DFT results

orthorhombic Mo2O3 (Pbcn, no. 60) was studied in r2SCAN+U, where its density equals 6.69 g/cm^3 and its E_hull (compound itself excluded from the hull) equals 8 meV per atom.